Computed values

Task: estimate the r2SCAN+U result for Rb₂BaV₃F₁₂ (space group C2/m).
Answer: net magnetization 0.39 Bohr magnetons per atom

Q: What does r2SCAN+rVV10 give for C₆H₄CuN₂O₁₀ (space group C2/c)?
A: The magnetic moment on the copper atom is 0.72 μB.